InSiSe3 [P-31m], missing selenium atom by r2SCAN+rVV10 with HSE06 band edges -> ZPL energy for electron capture by the +1 charge state 0.95 eV, reorganization energy for electron capture by the q = +1 defect 0.54 eV, mean phonon energy ħω for electron capture at q = +1 25 meV, lower bound on the Huang–Rhys factor S for electron capture in charge state +1 21.6, classical electron capture barrier for charge state +1 0.08 eV, photoluminescence peak energy for radiative recombination of a conduction-band electron with the defect in charge state +1 0.41 eV
As2SO6 [P21212], interstitial copper atom by r2SCAN+rVV10 with HSE06 band edges -> no-phonon line energy for hole trapping by the defect in charge state 0 3.21 eV, Franck-Condon shift dFC for capture of a hole by a center of charge 0 1.42 eV, mean phonon energy Eph for capture of a hole by the 0 charge state 53 meV, classical barrier for nonradiative hole capture in charge state 0 0.56 eV, emission peak energy for radiative hole capture in charge state 0 1.78 eV, FWHM at 300 K of the luminescence from hole capture by a centre of charge 0 0.74 eV
Be2SnSiAs4 [I-4], missing beryllium atom, Wyck. 2c, x/a = 0, y/b = 0.5, z/c = 0.25 by r2SCAN with HSE06 band edges (remark: further charges may be stable) -> ZPL energy for electron capture by the 0 charge state 0.89 eV, reorganization energy for electron capture by the q = 0 defect 0.89 eV, mean phonon energy ħω for electron capture at q = 0 14 meV, lower bound on the Huang–Rhys factor S for electron capture in charge state 0 63.1, classical electron capture barrier for charge state 0 0.00 eV
Li4UO5 [I4/m], cobalt substituting for uranium by r2SCAN with HSE06 band edges (remark: further charges may be stable) -> ZPL energy for electron capture by the -1 charge state 2.14 eV, reorganization energy for electron capture by the q = -1 defect 0.90 eV, mean phonon energy ħω for electron capture at q = -1 66 meV, lower bound on the Huang–Rhys factor S for electron capture in charge state -1 13.6, classical electron capture barrier for charge state -1 0.42 eV, photoluminescence peak energy for radiative recombination of a conduction-band electron with the defect in charge state -1 1.24 eV
4H-SnS2 [P63mc], N on S's site, site 2b at 1/3 2/3 0.38 by r2SCAN+rVV10 with HSE06 band edges -> no-phonon line energy for hole trapping by the defect in charge state -1 1.37 eV, Franck-Condon shift dFC for capture of a hole by a center of charge -1 0.57 eV, mean phonon energy Eph for capture of a hole by the -1 charge state 27 meV, lower-bound estimate of the Huang–Rhys parameter S for hole trapping in charge state -1 20.6, classical barrier for nonradiative hole capture in charge state -1 0.29 eV, emission peak energy for radiative hole capture in charge state -1 0.81 eV
kesterite Ag2ZnGeS4 [I-4], missing sulfur atom by r2SCAN with HSE06 band edges -> ZPL energy for electron capture by the +1 charge state 1.51 eV, reorganization energy for electron capture by the q = +1 defect 0.52 eV, mean phonon energy ħω for electron capture at q = +1 30 meV, lower bound on the Huang–Rhys factor S for electron capture in charge state +1 17.5, classical electron capture barrier for charge state +1 0.47 eV, photoluminescence peak energy for radiative recombination of a conduction-band electron with the defect in charge state +1 0.99 eV
BeCdSi2P4 [I-4], Si on Be's site by r2SCAN with HSE06 band edges (remark: further charges may be stable) -> no-phonon line energy for hole trapping by the defect in charge state +1 1.22 eV, Franck-Condon shift dFC for capture of a hole by a center of charge +1 0.31 eV, mean phonon energy Eph for capture of a hole by the +1 charge state 40 meV, lower-bound estimate of the Huang–Rhys parameter S for hole trapping in charge state +1 7.6, classical barrier for nonradiative hole capture in charge state +1 0.68 eV, emission peak energy for radiative hole capture in charge state +1 0.91 eV
Be4Te3Se [P-4m2], vanadium substituting for beryllium, at (x, y, z) = (0, 0.5, 0.61), Wyckoff 2g by r2SCAN with HSE06 band edges -> ZPL energy for electron capture by the +1 charge state 1.96 eV, reorganization energy for electron capture by the q = +1 defect 0.26 eV, mean phonon energy ħω for electron capture at q = +1 37 meV, lower bound on the Huang–Rhys factor S for electron capture in charge state +1 7.2, classical electron capture barrier for charge state +1 2.72 eV, photoluminescence peak energy for radiative recombination of a conduction-band electron with the defect in charge state +1 1.70 eV